1. Ca2ISb in #166, using the Pb2SbI cell parameters: r²SCAN calculated smallest direct gap 1.976 eV
2. Zn2As2O7 in C2/m: GW (G0W0 from r2SCAN) calculated smallest direct gap 5.021 eV
3. Ca2Cd3Se4Te in #8, +2.25% [100] uniaxial strain: CAM-B3LYP calculated smallest direct gap 4.375 eV
4. As2SSe2 in #166, (0001) biaxial strain, ε_∥ = -2.25%, ε_⊥ = 0: r2SCAN+D3(BJ) calculated smallest direct gap 0.656 eV
5. AlO6Sb2Sc in #160, +1.5% [1-100]/[0001] shear strain: HSE06 calculated smallest direct gap 4.465 eV
6. Au4Rb4SSe2Te in #44, P = 4 GPa: revTPSS calculated smallest direct gap 2.217 eV
7. InAlPSb in R3m: PBEsol0 calculated smallest direct gap 0.814 eV
8. tetragonal perovskite BaO3Ti, (110)-plane biaxial strain: -1.6%: HSE06 calculated smallest direct gap 3.557 eV [observed: unstrained BaO3Ti (P4mm): smallest direct gap = 3.05 eV (298 K, optical absorption)]